DFT results

Calculations on ZnHfO3 [R-3c, No. 167] with r²SCAN yield a calculated bandgap of 4.12 eV.

With r²SCANh, we obtain for K3V5O14 [P31m] an ε_s of 17.3.

Calculations on TiSn7O16 [Immm, No. 71] with r²SCAN yield a heat of formation of -2.04 eV atom⁻¹.

Calculations on Ti3Bi2 [P4/nmm, No. 129] (start: r²SCAN) with G₀W₀@r²SCAN yield an excited-electron lifetime at 2 eV from one-shot GW of 4.0 fs, an inelastic mean free path (IMFP) of 2 eV electrons from G₀W₀ of 0.6 nm, a G0W0 hole lifetime at 2 eV of 2.8 fs, a G0W0 hole inelastic mean free path at 2 eV of 0.6 nm and an inelastic mean free path (IMFP) of 5 eV electrons from G₀W₀ of 0.4 nm.

Calculations on K2Er2B2SeO10 [P21/c] with HSE06 (remark: 4f levels left out) yield a calculated bandgap of 4.33 eV.

Calculations on ZB GaAs with phonons at Γ and the response to a field (r²SCAN) yield a zero-frequency dielectric constant ε(0) given to AMSET of 13.6 and a polar phonon effective energy ħω_eff of 36 meV.

Calculations on Cu2GaBS4 [I-4] with an optimally tuned hybrid (PBE-based, with a spin-orbit correction) yield a calculated lowest direct band gap minus fundamental band gap from the optimally tuned hybrid of 0.00 eV.

Calculations on SbAs3Te6 [P21/m] with phonons at Γ and the response to a field (r²SCAN+rVV10) yield a zero-frequency dielectric constant ε(0) given to AMSET of 71.8 and a polar phonon effective energy ħω_eff of 12 meV.